Calculated properties

With r2SCAN+rVV10, we obtain for CsRbNaAs [P6_3mc, hexagonal] a mean electron mass of 0.18 m_e.

Calculations on La2Si2O7 [P2_1/c, monoclinic] with DFT-r2SCAN yield a mean electron mass of 0.73 m_e.

With DFT-r2SCAN, we obtain for Rb2Sr2WO6 [C2/m, monoclinic] a mean electron mass of 1.10 m_e.

With DFT-r2SCAN, we obtain for B3AsO6 [C2/c, monoclinic] a mean electron mass of 1.90 m_e.

Calculations on C15H14N2OS [P-1] with r2SCAN+rVV10 yield a mean electron mass of 3.60 m_e.

Calculations on CaTh(PO4)2 [P-1, triclinic] with DFT-r2SCAN yield a mean electron mass of 20.00 m_e.

With r2SCAN+rVV10, we obtain for KCaHoBr6 [P-31c, trigonal] a mean electron mass of 3.50 m_e.

With r2SCAN+rVV10, we obtain for K3La2USe6 [C2/m, monoclinic] a mean electron mass of 0.61 m_e.

With r2SCAN+rVV10, we obtain for BaSb2S4 [P2_1/c, monoclinic] a mean electron mass of 1.10 m_e.

Calculations on Tl3PS4 [Pnma, orthorhombic] with r2SCAN+rVV10 yield a mean electron mass of 1.40 m_e.

Calculations on NaMnIn2Cl5 [Cmc2_1, orthorhombic] with r2SCAN+U+rVV10 yield a mean electron mass of 0.69 m_e.

Calculations on SrDy2CuO5 [Pnma] with DFT-r2SCAN yield a mean electron mass of 14.00 m_e.

With r2SCAN+U, we obtain for NaPbFeO4 [Pmc2_1, orthorhombic] a mean electron mass of 0.34 m_e.

Calculations on Sr2Mn2O4Se [Pnma, orthorhombic] with DFT-r2SCAN yield a mean electron mass of 2.80 m_e.

With r2SCAN+rVV10, we obtain for C8H23AgN2O5 [P-1, triclinic] a mean electron mass of 3.60 m_e.

Calculations on Ba2SiPo2S2 [P2_1/m, monoclinic] with r2SCAN+rVV10 yield a mean electron mass of 0.40 m_e.

With r2SCAN+rVV10, we obtain for K3MgIn3Cl8 [R-3m, rhombohedral] a mean electron mass of 1.80 m_e.

Calculations on NiMn(PO4)2 [P2_1/m, monoclinic] with r2SCAN+U yield a mean electron mass of 2.50 m_e.

Calculations on La(SH)2Br [P2_1/m, monoclinic] with DFT-r2SCAN yield a mean electron mass of 1.60 m_e.

Calculations on β-Li3Sb with DFT-r2SCAN yield a mean electron mass of 0.36 m_e.

Calculations on Ba2SiSe2S2 [P2_1/m, monoclinic] with r2SCAN+rVV10 yield a mean electron mass of 1.00 m_e.

With DFT-r2SCAN, we obtain for Tl2Rh2SnO6 [C2/m, monoclinic] a mean electron mass of 0.57 m_e.

Calculations on CsNaPaS3 [P2_1/m, monoclinic] with r2SCAN+rVV10 yield a mean electron mass of 9.90 m_e.

With DFT-r2SCAN, we obtain for K2CdZnF6 [Fm-3m, cubic] a mean electron mass of 0.48 m_e.